crystal & space group & system & method & mean nearest-neighbor separation [Å] & avg. NN distance at the Ti site (6 neighbors) [Å] \\
\hline
rhombohedral CaB2TiO6 & #167 & on the lattice of CaB2HfO6 & DFT-HSE06 & 1.557 & 1.981 \\